r2SCAN ΔSCF on r2SCAN+rVV10 geometries gives an Al atom (bonded to 2 C and Cl, and to O of the surface) of intact adsorbed AlMe2Cl on anatase TiO$_2$(001) hydroxylated to 4.7 terminal OH groups/nm² (coverage = 0.78/nm2) (remark: not checked against measurements; the real surface's full reconstruction is left out; at best metastable, as a reacted form is lower) a core-level Al 2p3/2 binding-energy shift (relative to Al bonded to 2 C and Cl in gaseous AlMe2Cl) of -2.12 eV, an initial-state part of the Al 2p3/2 shift (relative to Al bonded to 2 C and Cl in gaseous AlMe2Cl) of -0.83 eV and a final-state (screening) part of the Al 2p3/2 shift (relative to Al bonded to 2 C and Cl in gaseous AlMe2Cl) of -1.29 eV.

HSE06 ΔSCF on r2SCAN+rVV10 geometries gives a surface Al atom (bonded to F and 4 O, and to F of the adsorbate; 1.9 Å below the adsorbate-free surface's top heavy atom) beside intact adsorbed hexafluorobutadiene on amorphous Al2O3 with 7.2 F per nm² (coverage 0.90 per nm²) (remark: its lab check passed, but had no case like this; one small patch, and a learned potential made the glass; the surface is metastable, as it has a lower form) a core-level Al 2p3/2 binding-energy shift (relative to the substrate's own line) of 0.88 eV.